Computed values

cesium thallium silver fluoride (Cs2Tl3AgF12) in R-3m by r2SCAN meta-GGA -> mean Bader atomic volume of cesium 41.3 Å^3, mean Bader atomic volume of thallium 15.3 Å^3, mean Bader atomic volume of silver 20.9 Å^3, mean Bader atomic volume of fluorine 17.1 Å^3